r2SCAN+rVV10 gives MgAl2Se4 on ZrSSe (remark: unreliable, as it has next to no gap) a binding energy of 12.6 meV/Å², a spacing of 3.54 Å and an interface dipole of -0.177 eV.

HSE06 hybrid DFT predicts that BaSiS3 (P21/c) has a complexity factor of the electrons in HSE06 of 4, an electron mass in HSE06, in the lightest direction of 0.57 mₑ, an electron mass in HSE06, in the heaviest direction of 1.75 mₑ, a least vertical distance from the electrons' band to the next, near its edge, in HSE06 of 0.01 eV, an assured complexity factor of the electrons in HSE06 of 4 and an assured density-of-states mass of the electrons in HSE06 of 2.32 mₑ.

HSE06 + spin-orbit coupling predicts that the In$_{0.3125}$Al$_{0.375}$Ga$_{0.3125}$P/aluminum arsenide heterojunction (substrate: AlAs(001)) has an electron barrier from the first layer into the second of 0.00956 eV, a hole barrier from the first layer into the second of -0.0496 eV, a computed first layer's gap of 2.03 eV and a computed second layer's gap of 1.99 eV.

r2SCAN+rVV10 gives the 1T-PtTe$_2$(0001)/tetragonal magnesium fluoride (101) interface a shortest distance across of 3.04 Å and an interface dipole of -0.295 eV.

r2SCAN+rVV10 gives iron(110) bonded to yttrium oxide (110) (remark: this method failed a lab check: a work of adhesion's change between two substrates) a work of separation of 1.64 J/m², a work of adhesion (at most twice the metal's surface energy) of 1.64 J/m² and a contact angle of 115 degrees.

r2SCAN+rVV10 with HSE06 band edges predicts that α-BaCu$_2$S$_2$(001)/tetragonal AlInAs$_2$(100) [zincblende (110)] has a valence offset (film less substrate) of 0.288 eV and a conduction offset (film less substrate) of 0.922 eV.

r2SCAN+rVV10 gives the cubic carbon(110)/skutterudite cobalt triantimonide (110) interface, lattice match 2 a shortest distance across of 2.05 Å.

r2SCAN+rVV10 predicts that I41/a CaZnF4(001) on P-3m1 BaMg2As2(0001) has a work of separation of 0.921 J/m², a shortest distance across of 1.93 Å and an interface dipole of 1.01 eV.